First-principles data

RuRhAl (space group Cmcm) by DFT (r2SCAN) (remark: without LO-TO splitting) → highest Γ-point phonon frequency 352 cm-1
Au9 Ni1 Pt2 (space group C2/m), (001) in-plane biaxial strain of +3% by DFT (PBEsol) (remark: without LO-TO splitting) → highest Γ-point phonon frequency 195 cm-1
B1 Te1 (space group R3̄m) by r²SCAN+D3(BJ) (remark: without LO-TO splitting) → highest Γ-point phonon frequency 1000 cm-1
Ba1 Hf1 O8 P2 (space group P3̄m1), (0001) in-plane biaxial strain of +1.5% by DFT (PBEsol) (remark: without LO-TO splitting) → highest Γ-point phonon frequency 1174 cm-1